First-principles data

formula & system & theory & shortest adsorbate-to-substrate N–Rh bond distance [angstrom] & d(C–N) in the adsorbate [angstrom] & N–N bond length in the adsorbate [angstrom] \\
\hline
(CH3)2NNH2 adsorbed on Rh(111) precovered with 1.9 acac per nm² & 1.57 nm² cell, acac: acetylacetonate & rev-vdW-DF2 & 2.12 & 1.48 & 1.48 \\